DFT results

Formula	System	Method	Remark	Result
P_Ge at the NiGe(212)/Ge(001) interface	1.55×10¹⁴ atoms/cm²	HSE06	the contact is strongly strained; an idealized interface; the same calculation in r2SCAN failed its lab check	total energy with the impurity replacing Ge in the interior of Ge minus that with it at the main interface site 1.16 eV; dopant energy on the Ge lattice site in the third Ge atomic layer from the interface, relative to the primary interface site 0.41 eV; E_rel (Ge site, NiGe atomic layer 2, main interface site = 0) 0.00 eV; energy at the Ge site in bulk NiGe relative to the main interface site 0.23 eV
HfGe/AlGaN2(000-1) Schottky contact	-	r2SCAN with HSE06 band edges	this method failed its lab check	n-SBH 1.69 eV; p-SBH 2.50 eV
amorphous SiO2/largely crystalline HfO2 with an oxide layer whose cations are 50% Lu and 50% Y	-	r2SCAN	a learned potential made the glass	shift in threshold voltage -0.373 V; thickness added by the inserted layer 2.510 Å; ΔE per cation vs. crystalline oxide 0.069 eV
Al0.3125Ga0.6875As0.0625Sb0.9375–In0.0625Al0.9375Sb heterointerface (substrate: InP0.5625Sb0.4375(110))	-	HSE06 with spin–orbit coupling	-	conduction-band edge of In0.0625Al0.9375Sb above that of Al0.3125Ga0.6875As0.0625Sb0.9375 0.418 eV; valence-band edge of Al0.3125Ga0.6875As0.0625Sb0.9375 above that of In0.0625Al0.9375Sb 0.273 eV; computed bandgap of Al0.3125Ga0.6875As0.0625Sb0.9375 0.790 eV; computed bandgap of In0.0625Al0.9375Sb 1.480 eV
CuNbO3(110)/CaCl2(100) heterointerface	-	r2SCAN+rVV10 with HSE06 band edges	-	valence-band edge of CuNbO3 above that of CaCl2 1.41 eV; conduction-band edge of CuNbO3 above that of CaCl2 -3.39 eV
P63mc ZnO(11-20) on I4/mmm RbAgO(101)	-	r2SCAN+rVV10	-	work of separation 0.82 J m-2; shortest distance across the interface 1.92 Å; interfacial dipole 2.08 eV
W2C(101)/La2O2S(0001) junction	-	r2SCAN+rVV10	-	shortest distance across the interface 2.00 Å; interfacial dipole 2.01 eV
Cl as an interstitial at the interface of In0.25Ga0.75N on GaN(0001)	2.85×10¹⁴ per cm²	r2SCAN	-	segregation energy from bulk GaN -1.20 eV; segregation energy from bulk In0.25Ga0.75N -0.28 eV; dopant energy in bulk In0.25Ga0.75N relative to bulk GaN -0.92 eV; band offset shift (In0.25Ga0.75N − GaN) 0.96 eV
tetragonal MoO2(101)/InGaN2(010) [wurtzite (10-10)] junction	-	r2SCAN+rVV10	this method failed a lab check: work of separation	work of separation 1.61 J m-2
SrO2(001)/CdBr2(0001) [4H polytype] heterointerface	-	r2SCAN+rVV10 with HSE06 band edges	-	valence-band edge of SrO2 above that of CdBr2 1.82 eV; conduction-band edge of SrO2 above that of CdBr2 2.64 eV
Mo(110) contact on 4H-SiC(0001) with C replaced by S at the interface	0.61×10¹⁴ atoms/cm²	r2SCAN	an idealized interface; this method failed its lab check on Si and Ge	n-type SBH modulation by the interfacial dopant, relative to the undoped contact -0.10 eV
LaOBr(001)/Nb2Se9(001) heterointerface	-	r2SCAN+rVV10 with HSE06 band edges	-	valence-band edge of LaOBr above that of Nb2Se9 -1.37 eV; conduction-band edge of LaOBr above that of Nb2Se9 2.16 eV
Ti(0001) on TiSi(210) (FeB structure)	-	r2SCAN+rVV10	this method failed its lab check	work of separation 3.89 J m-2; adhesion energy W_ad (capped at twice the metal's surface energy) 3.89 J m-2; contact angle (CA) 52 degrees
Zr3AlN(001)/PdHg(101) junction	-	r2SCAN+rVV10	-	work of separation 2.90 J m-2; shortest distance across the interface 2.44 Å; Φ(Zr3AlN) − Φ(PdHg) -0.74 eV
GaN–In0.1875Al0.5Ga0.3125N heterointerface (substrate: GaN(0001))	-	HSE06 with spin–orbit coupling	this method failed a lab check: barrier for holes	valence-band edge of GaN above that of In0.1875Al0.5Ga0.3125N 0.126 eV
In0.375Ga0.625As0.125P0.875–Al0.8125Ga0.1875As0.5625P0.4375 heterointerface (substrate: GaAs(001))	-	HSE06 with spin–orbit coupling	-	conduction-band edge of Al0.8125Ga0.1875As0.5625P0.4375 above that of In0.375Ga0.625As0.125P0.875 -0.146 eV; valence-band edge of In0.375Ga0.625As0.125P0.875 above that of Al0.8125Ga0.1875As0.5625P0.4375 0.214 eV; computed bandgap of In0.375Ga0.625As0.125P0.875 1.828 eV; computed bandgap of Al0.8125Ga0.1875As0.5625P0.4375 1.895 eV
amorphous HfO2–AuCd interface	-	r2SCAN	a learned potential made the glass	work function Φ of the detached electrode 4.103 eV; W_sep (unrelaxed) 0.844 J m-2
amorphous Ta0.8Ti0.2O2.06N0.23/4H-SiC	-	r2SCAN	a learned potential made the glass	insulator mass density ρ 6.277 g/cc; optical permittivity of the dielectric 4.259
RhF3(10-14)/MgTe2(110) heterointerface	-	r2SCAN+rVV10 with HSE06 band edges	-	valence-band edge of RhF3 above that of MgTe2 -1.90 eV; conduction-band edge of RhF3 above that of MgTe2 -0.44 eV
Pnma P2O5(100) on Pnna GeAsSe(001)	-	r2SCAN+rVV10	-	work of separation 0.12 J m-2; shortest distance across the interface 2.97 Å; interfacial dipole 0.00 eV
Ir2P(100)/MgB9N(0001)	-	r2SCAN+rVV10 with HSE06 band edges	this method failed a lab check: a barrier's change between two metals on one substrate	n-SBH 1.38 eV; p-SBH 0.98 eV
ZnSiAs2(100)/AlInP2(001) [zincblende (100)] heterointerface, lattice match 4	-	r2SCAN+rVV10	not checked against measurements	valence-band edge of ZnSiAs2 above that of AlInP2 0.52 eV; conduction-band edge of ZnSiAs2 above that of AlInP2 0.05 eV
I4/mmm Pt2Si(112) on Fd-3m Y2Ti2O7(110)	-	r2SCAN+rVV10 with HSE06 band edges	this method failed a lab check: a barrier's change between two metals on one substrate	n-SBH 0.73 eV; p-SBH 3.77 eV
baddeleyite-structured ZrO2(001) with a Cu(111) overlayer	-	r2SCAN+rVV10	-	metal–substrate distance 1.72 Å
MoS2 on SbI3	-	r2SCAN+rVV10 with HSE06 band edges	-	conduction-band edge of MoS2 above that of SbI3 -0.116 eV
Te_Si at the PtSi(110)/Si(111) interface	1.3×10¹⁴ atoms/cm²	HSE06	an idealized interface; the same calculation in r2SCAN failed its lab check	total energy with the impurity replacing Si in the interior of Si minus that with it at the main interface site 2.18 eV; dopant energy on the Si lattice site in the third Si atomic layer from the interface, relative to the primary interface site 1.76 eV; energy with respect to the main interfacial site when replacing silicon in the first atomic layer of PtSi 0.00 eV; energy at the Si site in bulk PtSi relative to the main interface site 2.40 eV
Be incorporated on Ga or In sites at the In0.25Ga0.75As/GaAs(001) heterojunction interface	1.56×10¹⁴ atoms/cm²	r2SCAN	-	segregation energy from bulk GaAs -0.09 eV; segregation energy from bulk In0.25Ga0.75As 0.00 eV; dopant energy in bulk In0.25Ga0.75As relative to bulk GaAs -0.09 eV
InGaAs2(100) [zincblende (110)]/tetragonal ZrO2(100) heterointerface	-	r2SCAN+rVV10 with HSE06 band edges	-	valence-band edge of InGaAs2 above that of ZrO2 3.15 eV; conduction-band edge of InGaAs2 above that of ZrO2 -1.99 eV
SrAu2O4(112)/MgF2(110) heterointerface	-	r2SCAN+rVV10 with HSE06 band edges	-	valence-band edge of SrAu2O4 above that of MgF2 3.37 eV; conduction-band edge of SrAu2O4 above that of MgF2 -3.13 eV
ScRh3(111)/rhombohedral Al2O3(0001) junction	-	r2SCAN+rVV10	this method failed a lab check: work of separation	work of separation 2.06 J m-2
Hf5Al3N(10-10)/rhombohedral BaTiO3(11-20)	-	r2SCAN+rVV10 with HSE06 band edges	this method failed a lab check: a barrier's change between two metals on one substrate	n-SBH 0.24 eV; p-SBH 3.43 eV
NiSb(10-10)/ScAuSn(110)	-	r2SCAN+rVV10 with HSE06 band edges	this method failed a lab check: a barrier's change between two metals on one substrate	n-SBH 0.29 eV; p-SBH -0.13 eV